1. a-InGaZnO₄ obtained at a quenching rate of 3 K ps⁻¹, In atom (bonded to 4 O at 2.06 to 2.13 Å), melt-quench model no. 1, without defects: r2SCAN meta-GGA (remark: such values missed their lab check, which had only other elements; a learned potential made the glass; the sign means little, as η is near 1) quadrupole coupling C_Q of ¹¹⁵In -191 MHz, field-gradient asymmetry η 0.97